Simulation summary

We ran r²SCAN on the (100) surface of MgAgCu2 [I4/mmm] (7.7 Å film) (remark: doubtful) and found that its near-Fermi-level density of states (DOS, window half-width ≈ 0.2 eV) is 0.295 states/eV per atom.

We ran GGA-PBEsol on Ag$_{2}$BeSiTe$_{2}$Se$_{2}$ [C2] and found that its strong optical absorption onset E$_{onset}$ at 10 μm⁻¹ is 1.924 eV, its R(589 nm) is 37.56 %, its RI at 589 nm is 3.891, its optical extinction coefficient at a wavelength of 589 nm is 1.003, its RI at 193 nm is 1.717 and its optical extinction coefficient at a wavelength of 193 nm is 2.019.